rev-vdW-DF2 predicts that the band of the Si-N stretch of NH bonded to Hf and Si (mixed with the motion of the slab's own bonds; bend of NH bonded to Hf and Si; one mode per cell) at the reacting site after the step N-H* + Hf(NEtMe)4 → N-Hf(NEtMe)3* + HNEtMe on NH2-terminated α-cristobalite SiO2(101) (4.9 NH2/nm²) (1.6 nm² cell) (remark: one of several forms of this termination; the product may have lower forms) has a mean length of the stretching bonds of 1.702 Å. PBEsol predicts that the band of the Si-H stretch of SiH bonded to three Si (one mode per cell) at the reacting site after the step SiH3* → SiH* + H2(g) (at two bonded surface atoms (Ge-SiH3 and Ge-H)) on otherwise H-covered Si(110) (1.3 nm² cell) (remark: the product may have lower forms) has a mean length of the stretching bonds of 1.507 Å.